First-principles data

crystal  case  method  remark  result
α-aluminum(III) oxide  (Zn_Al–Y_Al) defect complex, charge +2, spin 3/2, about C1 symmetry, nucleus: O with 2 Al at 1.89 to 1.90 Å, 1 Zn at 2.05 Å and 1 Y at 2.12 Å, 2.61 Å from the atom with the most spin  DD-PBE0 on HSE06 geometries  the ground state is unsure; the sign means little, as η is near 1  eQV_zz/h at the ¹⁷O nucleus 3.38 MHz
baddeleyite-type hafnium(IV) oxide  (H_i–Ta_Hf) defect complex, charge +1, spin 1/2, about C1 symmetry, nucleus: O with 1 Ta at 2.15 Å and 3 Hf at 2.16 to 2.25 Å, 2.15 Å from the atom with the most spin  r²SCAN on HSE06 geometries  this charge is never the stable one  eQV_zz/h at the ¹⁷O nucleus 0.98 MHz; ∫(ρ↑ − ρ↓) dV over the atom's Voronoi cell 0.029 electrons